Computed values

| crystal | symmetry | theory | compression modulus [GPa] |
|---|---|---|---|
| Ca4MgSe5 | I4/m | r²SCAN+rVV10 | 56 |
| Hf3Zr2N4 | C2/m | r²SCAN | 228 |